First-principles data

monoclinic Na2Ni(SO4)2·4H2O(011) surface [No. 14], terminated by a half-occupied layer of O, with a half-occupied layer of O, a half-occupied layer of O and Na beneath by r2SCAN+U → calculated surface electronic gap 3.66 eV
tetragonal SrSnO3 [I4/mcm], (100) surface, ending in O over SrSnO by r2SCAN → calculated surface electronic gap 1.91 eV